Calculated properties

formula, space group, system, method, result
La2PtCu, No. 38, -3.6% (100) biaxial strain, MACE-MPA-0 (machine-learned potential), strain energy E_s 11.28 meV/atom; half-trace of the in-plane stress tensor (compression negative) -2.223 GPa
CaRhAl4Si2, No. 123, -, r2SCAN meta-GGA, E_form -0.57 eV/atom